DFT results

Within RPBE//rev-vdW-DF2, the reaction CH3C(CH2)O* → CH3CO* + CH2* on Mo(110) is found to have an activation barrier relative to the adsorbed reactant of 0.62 eV.
Within optB88-vdW//rev-vdW-DF2, decomposition of adsorbed CCHCHCHCCHCH2CO to adsorbed CH2CHCCHCHCHC and adsorbed CO on the Rh(111) surface (remark: the same calculation in rev-vdW-DF2 missed its lab check) is found to have an activation barrier relative to the adsorbed reactant of 0.86 eV.
the loss of one I atom from adsorbed SiH2I to the Ni/Si-terminated NiSi(111) surface, leaving SiH2* and I* was studied in rev-vdW-DF2 (remark: this method missed its lab check), where its activation barrier relative to the adsorbed reactant equals 0.18 eV.
Within optB88-vdW//rev-vdW-DF2, the CH3I* → CH3* + I* step on the Si-terminated RhSi(011) slab (MnP prototype, axes b < a < c) (remark: the same calculation in rev-vdW-DF2 missed its lab check) is found to have an activation barrier relative to the adsorbed reactant of 0.54 eV and an ETS − E(gas-phase reactant) of -0.17 eV.
the loss of one Cl atom from adsorbed AlH3Cl to the Al/Co-terminated CoAl(110) surface, leaving AlH3* and Cl* was studied in rev-vdW-DF2 (remark: this method missed its lab check), where its activation barrier relative to the adsorbed reactant equals 0.11 eV.
Within rev-vdW-DF2, the dissociation of adsorbed Al(CH3)Br into adsorbed Al(CH3) and Br on W(110) (remark: this method missed its lab check; a bond is so stretched that an adsorbate may be little more than its pieces) is found to have an activation barrier relative to the adsorbed reactant of 0.03 eV.
the fragmentation of surface-bound MoO(HCl)(NH2)Cl2 into surface-bound MoO(NH2)Cl2 and HCl on the (001) face of beta-Mo2N terminated by molybdenum and nitrogen was studied in r2SCAN+rVV10//rev-vdW-DF2 (remark: the same calculation in rev-vdW-DF2 missed its lab check; the saddle is mainly another motion than the bond's breaking), where its activation barrier relative to the adsorbed reactant equals 0.80 eV.
Within rev-vdW-DF2, decomposition of adsorbed Ru(C2H4)Cl(CO)3 to adsorbed RuCl(CO)3 and adsorbed C2H4 on the Ru(0001) surface (remark: this method missed its lab check; a ligand is bound by another atom than usual; only an estimate, as no saddle converged) is found to have an activation barrier relative to the adsorbed reactant of 0.88 eV.
Within optB88-vdW//rev-vdW-DF2, the reaction Al(CH3CH(CH2)CH3)(CH3)* → Al(CH3CH(CH2)CH3)* + CH3* on Al-terminated γ-TiAl(110) (remark: the same calculation in rev-vdW-DF2 missed its lab check) is found to have an activation barrier relative to the adsorbed reactant of 0.06 eV.
Within RPBE//rev-vdW-DF2, the elementary step SiCl2N(CH3)2* → N(CH3)2* + SiCl2* on the Ru/Si-terminated (110) surface of RuSi in the CsCl structure type is found to have an activation barrier relative to the adsorbed reactant of 0.86 eV.
Within r2SCAN+rVV10//rev-vdW-DF2, Al–F bond cleavage (Al(CH3CH(CH2)CH3)3F* → Al(CH3CH(CH2)CH3)3* + F*) on the Al/Rh termination of RhAl(110) (remark: the same calculation in rev-vdW-DF2 missed its lab check) is found to have an activation barrier relative to the adsorbed reactant of 1.16 eV.
F loss from MoF2* to give MoF* and F* on the Si-terminated (10-11) facet of hexagonal-phase MoSi2 was studied in optB88-vdW//rev-vdW-DF2 (remark: the same calculation in rev-vdW-DF2 missed its lab check; the saddle has no imaginary mode on a rigid slab; the surface itself rearranges; the saddle is mainly another motion than the bond's breaking), where its activation barrier relative to the adsorbed reactant equals 0.36 eV.
Within optB88-vdW//rev-vdW-DF2, the reaction Pt(MeCp)(CH3)* → Pt(CH3)* + (MeCp)* on Si-terminated PtSi(011) (axes b < a < c) (remark: the same calculation in rev-vdW-DF2 missed its lab check; the saddle has no imaginary mode on a rigid slab) is found to have an activation barrier relative to the adsorbed reactant of 0.09 eV.
Within rev-vdW-DF2, CH* dissociation to C* and H* on the Al/Ir termination of IrAl(110) (remark: this method missed its lab check; the surface itself rearranges) is found to have an activation barrier relative to the adsorbed reactant of 1.32 eV.
Within r2SCAN+rVV10//rev-vdW-DF2, the reaction [CH3][N]1[SiH]2[N]([CH3])[C]12[CH3]* → cyclo[C(CH3)(NCH3)N(CH3)SiH]* on Ir(111) (remark: the same calculation in rev-vdW-DF2 missed its lab check; a pose with a barely broken bond is lower; it probably has a faster way to split; further bonds break past the saddle; the top lies below the separated reactants or products) is found to have an activation barrier relative to the adsorbed reactant of 0.35 eV.
Within r2SCAN+rVV10//rev-vdW-DF2, the loss of CO* from Ir(CO)* to leave Ir* on the Si-terminated (011) facet of IrSi (axes chosen so that b < a < c) (remark: the same calculation in rev-vdW-DF2 missed its lab check) is found to have an activation barrier relative to the adsorbed reactant of 1.62 eV.
Within optB88-vdW//rev-vdW-DF2, the loss of one H atom from adsorbed CHOH to the Co/Si-terminated CoSi(100) surface, leaving COH* and H* (remark: the same calculation in rev-vdW-DF2 missed its lab check) is found to have an activation barrier relative to the adsorbed reactant of 0.77 eV.
Within r2SCAN+rVV10//rev-vdW-DF2, CCHCHCHC(ads) → CHCHC(ads) + CHC(ads) on TaSi2(10-12) with Si termination (remark: the same calculation in rev-vdW-DF2 missed its lab check; the surface itself rearranges) is found to have an activation barrier relative to the adsorbed reactant of 0.86 eV.
the reaction Zn(C2H5)(dmap)* → Zn(dmap)* + C2H5* on Cu(111) (dmap: 1-dimethylamino-2-propoxide) was studied in optB88-vdW//rev-vdW-DF2 (remark: the same calculation in rev-vdW-DF2 missed its lab check), where its activation barrier relative to the adsorbed reactant equals 0.43 eV and its ETS − E(gas-phase reactant) equals -1.26 eV.
the reaction Ni(dmap)2* → Ni(dmap)* + dmap* on Ni(111) (dmap: 1-dimethylamino-2-propoxide) was studied in r2SCAN+rVV10//rev-vdW-DF2 (remark: the same calculation in rev-vdW-DF2 missed its lab check; DFT didn't follow the whole path), where its activation barrier relative to the adsorbed reactant equals 0.71 eV and its ETS − E(gas-phase reactant) equals -2.27 eV.
SiClI3(ads) → SiClI2(ads) + I(ads) on Si-terminated CoSi2(111) was studied in RPBE//rev-vdW-DF2 (remark: the reactant is unbound in this method, so this means little), where its activation barrier relative to the adsorbed reactant equals 0.50 eV.
Within rev-vdW-DF2, Ta(CO)2(ads) → Ta(CO)(ads) + CO(ads) on Al3Ta(110) with Al termination (remark: this method missed its lab check) is found to have an activation barrier relative to the adsorbed reactant of 1.43 eV.
Within RPBE//rev-vdW-DF2, the reaction HF* → F* + H* on Si-terminated Mo3Si(110) is found to have an activation barrier relative to the adsorbed reactant of 0.49 eV and an ETS − E(gas-phase reactant) of 0.48 eV.
Within RPBE//rev-vdW-DF2, the loss of one H atom from adsorbed Ti(NH2)I to the N/Ti-terminated TiN(100) surface, leaving Ti(NH)I* and H* (remark: the barrier may be too low, as DFT didn't follow the whole path) is found to have an activation barrier relative to the adsorbed reactant of 0.82 eV.